[evGW@r²SCAN] SrH2O2 (Pnma), Ba substituting for Sr, 1 in 8: theoretical largest energy gap near the Fermi level = 7.298 eV, theoretical E_gap (HOMO-LUMO) = 7.298 eV
[HSE12s] trigonal Mg2Cd3ZnS6 (P3m1, trigonal), indium at the cadmium position (site 1 of 3), 1 in 12: theoretical largest energy gap near the Fermi level = 2.177 eV, theoretical E_gap (HOMO-LUMO) = 0.000 eV
[r²SCAN] monoclinic Y2RhSi2 (C2/m, monoclinic): shortest interatomic contact = 2.434 angstrom
[PET-OMat-S (machine-learned potential)] tetragonal Ag5ZnSb (P4/mmm, tetragonal): second-order elastic constant C44 = 30.80 GPa, Poisson's ratio (Voigt–Reuss–Hill average) = 0.368
[r²SCAN] hexagonal YSeF(10-10) (P6_3/mmc, hexagonal), 3.5 Å film: electron affinity = 3.34 eV
[HISS] ScMnRuSi2 (I-4m2), neutral Si vacancy, 25-atom cell: density of states within about 0.4 eV of the Fermi energy = 0.345 states/eV per atom, spin polarization P close to the Fermi level = -5.01 %, total spin moment m_s of the cell = 16.97 μ_B, largest single-site spin moment (m_max) = 4.080 μ_B
[HSE] MnFe2Ni2 (P4/mmm), (110) surface, 5.2 Å film: work function Φ = 4.23 eV
[GGA-PBEsol] Sc12CuIn3 (P4/mmm), Cd substituting for In (site 1 of 2), 1 in 6 (remark: doubtful): density of states within about 0.4 eV of the Fermi energy = 1.280 states/eV per atom, total spin moment m_s of the cell = 7.765 μ_B